[GFN1-xTB (tight binding)] wurtzite SiGe (space group P63mc): energy per atom referenced to the Pm structure = 26.53 meV per atom
[PET-OMat-S (machine-learned potential)] SiSn (space group No. 216): energy per atom referenced to the Pm structure = -23.89 meV per atom
[PBEsol] Cd4SeTe3 (space group Cm): energy per atom referenced to the Pm structure = 0.39 meV per atom